Computed values

crystal  symmetry  functional  calculated electronic band gap [eV]
NaLiSbNbO<sub>6</sub>  R3  PBE0  4.85